Calculated properties

Mn8Si2B3 [Pmmn], (001) surface by RPBE -> adsorption energy of atomic nitrogen at the GGA-RPBE level -0.92 eV
ScTiGa₄(0 0 1) slab [#119] by RPBE -> adsorption energy of atomic nitrogen at the GGA-RPBE level -1.13 eV
BaCaZn [P4/nmm], (001) surface by RPBE -> adsorption energy of atomic nitrogen at the GGA-RPBE level -0.42 eV
Y2Co3Ga [R-3m], (0001) surface by RPBE -> adsorption energy of atomic nitrogen at the GGA-RPBE level -1.54 eV
Sr₄Ti₄CN₇(0 0 1) slab [#111] by RPBE -> adsorption energy of atomic nitrogen at the GGA-RPBE level 0.93 eV
Mo₅As₄(0 0 1) slab [#87], slab: large by RPBE -> adsorption energy of atomic nitrogen at the GGA-RPBE level -2.29 eV, adsorption energy of atomic oxygen at the GGA-RPBE level -1.70 eV, ΔE_N* − ΔE_O* (RPBE) -0.59 eV
La4GaTe3 [P2/c] by RPBE -> adsorption energy of atomic nitrogen at the GGA-RPBE level -1.32 eV
OsIr2 [Immm], (101) surface by RPBE -> adsorption energy of atomic nitrogen at the GGA-RPBE level -0.43 eV, adsorption energy of atomic oxygen at the GGA-RPBE level 0.48 eV, ΔE_N* − ΔE_O* (RPBE) -0.91 eV